Calculated properties

Na2O in Pn-3m, no. 224 by PBE (remark: without LO-TO splitting) -> highest optical phonon frequency at Γ 419 1/cm
YScHf2O7 in C2 by MACE-MPA-0+D3(BJ) (machine-learned potential) (remark: without LO-TO splitting) -> highest optical phonon frequency at Γ 816 1/cm
ScInAlN3 in P3m1, no. 156, +1% biaxial strain in the (0001) plane, other dimensions held by PBEsol (remark: without LO-TO splitting) -> highest optical phonon frequency at Γ 646 1/cm
pyrochlore La2Ti2O7 in Fd-3m, +2% biaxial strain in the (001) plane by MACE-MPA-0 (machine-learned potential) (remark: without LO-TO splitting) -> highest optical phonon frequency at Γ 678 1/cm